First-principles data

According to r2SCAN+rVV10//rev-vdW-DF2, the reaction Ti(N(CH3)2)3(Cp)* → Ti(CH3NCH2)(N(CH3)2)2(Cp)* + H* on Si-terminated C54-TiSi2(111) precovered with 17.6 Ti per nm² (in-plane cell area 1.82 nm²) (remark: the same calculation in rev-vdW-DF2 missed its lab check on clean surfaces' barriers; the program warned about an electronic state; it binds differently on the clean surface) has a change in apparent activation energy relative to the clean surface, both measured from the gas phase of -3.08 eV.

According to rev-vdW-DF2, H adatom on Al/Ni-terminated NiAl(110) pre-dosed with Al(CH3) at 5.3 nm⁻² (in-plane cell area 0.94 nm²) (remark: this method missed its lab check on clean surfaces) has a ΔEf (vs. H2(g)) of -0.18 eV and an adsorption energy difference from the bare surface (positive if weaker) of 0.12 eV.

According to rev-vdW-DF2, B diffusion toward the bulk at the Si-terminated NbSi2(10-12) surface (1.0 B/nm², most stable site at depth ≤ 2.15 Å → most stable site at 2.15–4.3 Å depth) (remark: not checked against measurements; a lower minimum on the outer side makes the barrier from there higher; the saddle leads to a state with a displaced host atom; not the effective barrier, as the route passes a lower minimum that would trap the atom) has an ETS − EIS without zero-point energy of 1.60 eV.

According to r2SCAN on HSE06 geometries, titanium replacing hafnium next to hydrogen in an interstitial position (Ti_Hf–H_i) in ferroelectric orthorhombic HfO2 (charge -2, spin 1/2, about C1 symmetry, nucleus: Hf with 7 O at 2.02 to 2.30 Å, 3.72 Å from the atom with the most spin) (remark: hardly checked against measurements for such a metal; the electron may be partly the host's own; the isotropic part lacks core polarization) has a ¹⁷⁷Hf isotropic hyperfine parameter a_iso of 4.53 MHz and a ¹⁷⁷Hf anisotropic hyperfine parameter b (A∥ = a + 2b) of 0.16 MHz.

At the r2SCAN level, an O atom (bonded to 3 In and 1 Ga; 2.88 Å from the defect) at an O vacancy holding two H (charge 0; as two H on metals; the missing O was bonded to 1 In and 2 Ga; nearest metals Ga at 2.1 Å, In at 2.1 Å, Ga at 2.4 Å, Ga at 3.2 Å and In at 3.7 Å) in amorphous In-Ga-Zn oxide (In:Ga:Zn = 3:2:1) (remark: such values missed their lab check; a learned potential made the glass) shows a nuclear quadrupole coupling constant C_Q of ¹⁷O of 1.94 MHz and a η (EFG) of 0.65.

According to r2SCAN on HSE06 geometries, chlorine replacing oxygen next to fluorine replacing oxygen (Cl_O–F_O) in monoclinic O2Zr (charge +1, spin 1/2, on the O site with 3 Zr at a mean 2.09 Å and the O site with 3 Zr at a mean 2.09 Å, about C1 symmetry, nucleus: Zr with 5 O at 2.11 to 2.21 Å, 1 F at 2.30 Å and 1 Cl at 2.45 Å, with the most spin) has a net unpaired spin inside the atomic Voronoi polyhedron of 0.412 electrons.

According to r2SCAN+rVV10, the reaction Si-O + HBr → Si-Br + H-O of one molecule with one Si-O bond in amorphous SiO2 structure of typical density obtained via bond-switching moves (product of attack on Si with 4 O ligands, at one bond of length 1.64 Å selected for a low TS, leaving O attached to 2 Si at 113° relative to the bond) (remark: the glass is a bond-switching model) has a partial charge of the attacked silicon from Bader analysis of 3.14 e, a QTAIM charge of the leaving O atom of -1.48 e, a Bader charge of the molecule-derived Br of -0.66 e and a Bader charge on the transferred H atom of 0.63 e.

According to optB88-vdW//rev-vdW-DF2, the reaction Ir(C2H4)2(Cp)* → Ir(C2H4)2* + (Cp)* on Ir(211) precovered with 7.7 CO per nm² (in-plane cell area 1.82 nm²) (remark: the same calculation in rev-vdW-DF2 missed its lab check on clean surfaces' barriers; the barrier may be too high, as the path starts above the reactants' lowest state; the clean surface was searched harder than the layer; DFT didn't follow the whole path; it binds differently on the clean surface) has a change in apparent activation energy relative to the clean surface, both measured from the gas phase of 5.63 eV.

According to r2SCAN-D4//ωB97X-D3(BJ), the gas-phase protolysis MoH3Cl + H2 → MoH4 + HCl (remark: the same calculation in ωB97M-V missed its lab check on activation energies; the saddle lies below the separated products) has an enthalpy of activation at 298 K (triplet pathway, from separated reactants) of 140.4 kJ mol⁻¹.

According to r2SCAN+rVV10, an unsupported 6-cation-layer slab model of the rutile (P42/mnm) GeO2 (100) surface ((2×2) cell, 5 H2O(ads)/51 Å² on each side) (remark: not checked against measurements; some molecules are loosely bound and turn easily; sensitive to the arrangement of H; the k-mesh can miss a band edge) has an electron affinity from the bulk CBM, averaged over both surfaces of 4.09 eV.

According to PBEsol, the band of the Zn-C stretch of CH3 bonded to Zn (one mode per cell) at the reacting site after the step Zn(CH3)2(g) + H* → ZnCH3* + CH4(g) (at a surface P atom; with one H on each dimer) on In0.5Ga0.5P(001)-2x2 covered with H (in-plane cell area of 1.3 nm²) (remark: not checked against measurements; the product may have lower forms) has an absolute IR intensity A per cell (E-field perpendicular to the surface) of 14 km/mol.

According to RPBE//r2SCAN+rVV10, the reaction Hf(CF3COO)3* + F* + CF3COOH(g) → Hf(CF3COO)4* + HF(g) at a top Hf atom (originally bonded to 6 F; already out on the surface, 6.3 Å from its lattice site) on F-terminated m-HfO2(-111) (18.3 F nm⁻²) (rebuilt surface geometry, in-plane cell area 1.31 nm²) (remark: not checked against measurements; crowded by its periodic images; includes a rearrangement of the surface; the surface has many rebuilt forms, and lower ones may exist; the surface is metastable, as it has a lower form) has a reaction energy for uptake of the ligand of 0.94 eV.

At the HSE06 level, vanadium (V, which isn't a vacancy) on Si's site in 4H-SiC (P63mc) (4H polytype, charge 0, spin 1/2, on the quasi-cubic site of Si, about Cs symmetry, nucleus: Si with 4 C at 1.87 to 1.89 Å, 3.09 Å from the atom with the most spin, mean of 2 alike, the lower in isotropic coupling's size of 2 such) shows a net unpaired spin inside the atomic Voronoi polyhedron of 0.000 electrons and an integrated d spin density inside the atomic PAW sphere of -0.001 electrons.

According to PBEsol, a 5-atom Sn cluster on monolayer 1T-HfS2 (lowest form found, unreacted with the surface) (remark: the same calculation in r2SCAN+rVV10 missed its lab check; the program warned about an electronic state) has an E_bind per atom, free-atom reference (positive = stable) of 2.88 eV.

At the optB88-vdW on rev-vdW-DF2 geometries level, an ordered monolayer of the carboxylic acid C12H25NO2 (R-COOH → RCOO* + H*, R = 11-aminoundecyl, H* on a surface anion) on clean GaN(10-10) (4.06 molecules/nm², 2 per cell) (remark: not checked against measurements) shows a grafting energy per molecule from the vapour onto the ungrafted surface (favourable when negative) of -4.51 eV.

At the PBEsol (partly with r2SCAN force constants) + T-matrix and Boltzmann transport level, iron in an interstitial position (Fe_i) in SeZn (1 × 10^20 defects per cm^3, each with charge +1 and 3 unpaired electrons, no phonon scattering by free carriers) (remark: the same calculation in r2SCAN missed its lab check on dopants that give free carriers; the defect's scattering is probably a little low; leaves out scattering by the defect's spin or reorientation) shows a mean phonon-defect scattering rate τ⁻¹ at a frequency of 0.5 THz of 0.21 ns⁻¹, a mean phonon-defect scattering rate τ⁻¹ at a frequency of 1 THz of 11 ns⁻¹, a mean phonon-defect scattering rate τ⁻¹ at a frequency of 1.5 THz of 66 ns⁻¹, a mean phonon-defect scattering rate τ⁻¹ at a frequency of 2 THz of 49 ns⁻¹ and a mean phonon-defect scattering rate τ⁻¹ at a frequency of 3 THz of 43 ns⁻¹.

According to r2SCAN molecular dynamics, one impact of a neutral 25 eV He atom on rearranged form of bare β-Si3N4(0001) (incident along the normal, on a line that passes 1.78 Å from N 0.8 Å below the top and 0.46 Å from Si 1.9 Å below the top, slab at 0 K, depths below the host's highest atom, negative above it) (remark: the pseudopotentials make the closest collision's repulsion too low; one trajectory, not a mean) has an E_kin of the slab at 83.7 fs of 3.40 eV.

According to r2SCAN, the 11 O atoms (those within 4 Å of the defect) at interstitial H (charge -1; as H on metal; nearest metals Ga at 1.5 Å, Zn at 2.2 Å, Ga at 2.7 Å, Ga at 3.2 Å and Zn at 3.7 Å) in amorphous oxide of Ga and Zn in the atomic ratio 2:1 (remark: not checked against measurements; a learned potential made the glass; usually not the lowest form at this charge; without the cell's charged background, about 0.2 eV higher per unit of positive charge) has a mean initial-state ΔEB(O 1s) relative to the same atoms with no defect of -0.23 eV.

According to HSE06-D3(BJ)//r2SCAN+rVV10 with a ωB97M-V cluster correction, the etch step H(g) → H (on the site's neighbour Si), with the surface's Si-Si parted (the first reaction of H• near the Si-Si back bond of (*Si)2(*SiH)SiH; biaxially strained by -2%) on H-terminated Si(100)-(2×1) (one H per dimer atom) (simulation cell of 1.14 nm²) (remark: not checked against measurements) has a product energy minus the sum of the isolated reactant energies of -0.94 eV.

According to HSE06 on r2SCAN geometries, a Zn atom (bonded to 4 O; 2.20 Å from the defect) at an O vacancy (charge +2; the missing O was bonded to 2 Ga and 1 Zn; nearest metals Ga at 1.9 Å, Zn at 2.2 Å, Zn at 3.3 Å, Zn at 3.5 Å and Zn at 3.5 Å) in amorphous oxide of Ga and Zn in the atomic ratio 1:5 (remark: such values missed their lab check; a learned potential made the glass; includes a lasting rearrangement of the glass) has a ⁶⁷Zn quadrupole coupling constant (C_Q) of 15.5 MHz.

At the LAK on r2SCAN geometries level, ZnO (P63mc) with Mn on 6.25% of the Zn sites (2.6×10²¹ cm⁻³) (periodic array of neutral dopants, at the undoped r2SCAN lattice, no spin-orbit coupling) (remark: not checked against measurements; the valence band edge is ill-defined) shows a calculated mean energy of the second-lowest majority-spin Mn d level in the gap above the valence band edge of 0.86 eV, a calculated bottom of the second-lowest majority-spin Mn d level in the gap (above the valence band edge) of 0.58 eV, a calculated top of the second-lowest majority-spin Mn d level in the gap (above the valence band edge) of 1.12 eV, a filling of the second-lowest majority-spin Mn d level in the gap of 100 % and a share on Mn of the second-lowest majority-spin Mn d level in the gap of 68 %.

According to DD-r2SCAN, calcium replacing aluminum next to silicon replacing aluminum (Ca_Al–Si_Al) in AlN (ground-state structure at each charge state q) (remark: the spin is unsure; the pair may not be bound; not checked against measurements) has a relaxation volume for q = +2, EF at the VBM of 9.1 Å3, a relaxation volume of the defect with charge +2, electron chemical potential at the CBM of 23.2 Å3, a ∂E^f/∂ε_biax, (001) plane, tensile ε > 0, q = +2, EF = VBM of -16 meV/%, a strain sensitivity of the defect formation energy under [100] uniaxial tensile stress, signed minimum over orientations (q = +2, Fermi level at VBM) of -30 meV/% and a max. dE_f/dε over orientations (uniaxial stress ∥ [100], tensile ε > 0, q = +2, EF = E_VBM) of 8 meV/%.

At the RPBE level, a single Pd adatom on Al(100) (remark: the same calculation in r2SCAN+rVV10 missed its lab check on barriers; the adatom is partly embedded, or the surface buckles under it) shows a ΔE_hop, easy direction of 1.146 eV.

At the r2SCAN level, an O atom (bonded to 4 Zn at 1.87 to 2.03 Å) in amorphous In-Ga-Zn oxide (In:Ga:Zn = 1:3:6) (defect-free, quenched sample 5) (remark: such values missed their lab check; a learned potential made the glass) shows a nuclear quadrupole coupling constant C_Q of ¹⁷O of -2.36 MHz and a η (EFG) of 0.22.

According to r2SCAN, an O atom (bonded to 1 In and 2 Zn at 1.94 to 2.09 Å) in amorphous In-Ga-Zn oxide (In:Ga:Zn = 1:1:2) (defect-free, quenched sample 7) (remark: such values missed their lab check; a learned potential made the glass; the sign means little, as η is near 1) has a nuclear quadrupole coupling constant C_Q of ¹⁷O of 4.34 MHz and a η (EFG) of 0.90.

At the HSE06 on r2SCAN geometries level, an O atom (bonded to 3 In and 1 Zn; 3.51 Å from the defect) at an O vacancy holding two H (charge +2; as one H on metal and a hydroxyl; the missing O was bonded to 3 In and 1 Zn; nearest metals Zn at 1.9 Å, In at 2.1 Å, In at 2.2 Å, Ga at 3.7 Å and In at 3.8 Å) in amorphous indium gallium zinc oxide with an atomic ratio of In:Ga:Zn = 2:1:2 (remark: such values missed their lab check; a learned potential made the glass) shows a nuclear quadrupole coupling constant C_Q of ¹⁷O of -2.74 MHz.

According to DD-PBE0 on HSE06 geometries, N on O's site next to a vacancy of O in MgO (Fm-3m) (charge 0, spin 1/2, about C2v symmetry, nucleus: Mg with 1 N at 2.04 Å and 4 O at 2.04 to 2.13 Å, 3.14 Å from the atom with the most spin, mean of 2 alike) (remark: the isotropic part lacks core polarization) has an A_iso(²⁵Mg) of -2.09 MHz and a ²⁵Mg axial hyperfine parameter b (A∥ = a + 2b) of -1.08 MHz.

According to harmonic transition-state theory on RPBE//rev-vdW-DF2, SiH2F* → SiHF* + H* on Si-terminated HfSi(210) (b < c < a) has a log10 of the forward rate constant in s⁻¹ at 200 °C of 11.0, a log10 of the forward rate constant in s⁻¹ at 300 °C of 11.4, a log10 of the forward rate constant in s⁻¹ at 400 °C of 11.7 and a log10 of the reverse reaction rate per site in s⁻¹ at unit coverages and 300 °C of 12.8.

According to LAK on r2SCAN geometries, an O atom (bonded to 4 In; 3.87 Å from the defect) at an O vacancy (charge 0; the missing O was bonded to 2 In, 1 Ga and 1 Zn; nearest metals Zn at 1.4 Å, In at 1.8 Å, In at 2.3 Å, Ga at 2.7 Å and Ga at 3.8 Å) in amorphous indium gallium zinc oxide with an atomic ratio of In:Ga:Zn = 2:3:1 (remark: such values missed their lab check; a learned potential made the glass; the sign means little, as η is near 1) has a nuclear quadrupole coupling constant C_Q of ¹⁷O of 2.66 MHz.

According to harmonic transition-state theory on r2SCAN+rVV10//rev-vdW-DF2, the elementary step CH3C(CH)(CH3)NH2* + O* → CH3C(C)(CH3)NH2* + OH* on W(110) (remark: the same calculation in rev-vdW-DF2 missed its lab check on barriers) has a 200 °C forward rate constant per site at unit coverages, log10(k/s⁻¹) of -0.7, a 300 °C forward rate constant per site at unit coverages, log10(k/s⁻¹) of 1.7, a 400 °C forward rate constant per site at unit coverages, log10(k/s⁻¹) of 3.4 and a log10 of the reverse reaction rate per site in s⁻¹ at unit coverages and 300 °C of 6.2.

At the HSE06 ΔSCF on r2SCAN+rVV10 geometries level, an O atom (in Cl2OV; bonded to V; accepting an H bond from O) of the adsorbed product of the step O-H* + VOCl3 → O-VOCl2* + HCl on (0001)-oriented α-Al2O3 with its surface hydroxylated to 15.3 bridging OH per nm² (adsorption density 0.73 nm⁻²) (remark: its lab check passed, but had no case like this; the product may have lower forms; less sure, as electrons probably drifted into a level that the hole pulls down) shows an O 1s core-level binding energy (CLBE, from the surface's pre-adsorption vacuum level, aligned to one measured peak) of 535.13 eV and an O 1s binding energy shift relative to the substrate peak of 0.97 eV.

At the r2SCAN ΔSCF on r2SCAN+rVV10 geometries level, a Sn atom (in C6H18N3Sn; bonded to 3 N, and to O of the surface) of the adsorbed product of the step O-H* + Sn(NMe2)4 → O-Sn(NMe2)3* + HNMe2 on Ge(100)-(2×1), with one OH and one H on each dimer, and every OH on the same side of the row (coverage 0.78 per nm²) (remark: not checked against measurements; the product may have lower forms) shows an initial-state part of the Sn 3d5/2 shift (relative to Sn bonded to 4 N in gaseous Sn(NMe2)4) of 0.85 eV.